Calculated properties

compound & method & remark & area-normalized resistance [fΩ m²] & electron reflection coefficient R (mean) [%] & Landauer conductance per unit area [×10¹⁵ S/m²] \\
\hline
Σ5 (210)[001] symmetric tilt grain boundary in rock-salt ZrN & LAK + Landauer transport & the same calculation in r2SCAN missed its lab check on pure metals' clean boundaries & 1.53 & 62.8 & 0.4110 \\
Σ19 (331)[1-10] symmetric tilt grain boundary in bcc Ta & PBEsol + SOC + Landauer transport & the same calculation in r2SCAN missed its lab check; may depend on the cell's size & 0.768 & 57.3 & 0.7463 \\